First-principles data

- L21 MnIr₂Ga: r2SCAN elastic constant C12 194.1 GPa, elastic constant C44 138.4 GPa, largest spin moment on one atom 3.695 μB, Poisson's ratio (Hill average) 0.311, longitudinal speed of sound in a polycrystal 4.964 km/s, transverse speed of sound in a polycrystal 2.599 km/s
- Li₈In (space group I4/mmm): SCAN (remark: doubtful: it includes the strain energy of another functional's geometry) formation energy -0.2 eV/atom